Simulation summary

At the r2SCAN level, Au2CuInSn (P3m1, no. 156) shows a density of states N(E) averaged over approximately EF ± 0.2 eV of 0.303 states/eV per atom. At the PW91 level, WMoCuAl5 (P4/mmm, no. 123) (under +2.25% shear between [110] and [001]) shows a density of states N(E) averaged over approximately EF ± 0.2 eV of 0.117 states/eV per atom.